Simulation summary

r2SCAN run on CaMg6In6 in Immm finished: average Bader charge of Ca = 1.38 e, average Bader charge of Mg = 1.41 e, average Bader charge of In = -1.64 e
r2SCAN run on Ba3Ga2TiO8 in P-3m1 finished: average Bader charge of Ba = 1.58 e, average Bader charge of Ga = 1.86 e, average Bader charge of Ti = 2.35 e, average Bader charge of O = -1.35 e
r2SCAN run on ScMoMn in Imma finished: average Bader charge of Sc = 1.46 e, average Bader charge of Mo = -0.97 e, average Bader charge of Mn = -0.50 e
r2SCAN run on V3GaC in Cmcm finished: average Bader charge of V = 1.00 e, average Bader charge of Ga = -1.11 e, average Bader charge of C = -1.90 e